{"compound": "(100) crystal plane of beta-phase ZrF₄, as a surface", "system": "reaction Zr* + 4 F* + 4 HCl(g) → Zr vacancy + ZrCl4(g) + 4 HF(g) at a top Zr atom (originally bonded to 6 F), A = 1.54 nm² per surface cell", "method": "HSE06-D3(BJ)//r2SCAN+rVV10", "remark": "r2SCAN+rVV10 missed its lab check on which materials etch", "overall reaction energy per atom removed [eV]": 3.66}
{"compound": "fluorinated β-Ga2O3(010), with 11.6 F per nm²", "system": "reaction Ga* + 3 F* + 2 SiH4(g) → Ga vacancy + GaH2F(g) + 2 SiH3F(g) at a top Ga atom (originally bonded to 3 F and 2 O), 1.37 nm² cell", "method": "rev-vdW-DF2//r2SCAN+rVV10", "remark": "r2SCAN+rVV10 missed its lab check on which materials etch; the surface is metastable, as it has a lower form", "overall reaction energy per atom removed [eV]": 2.73}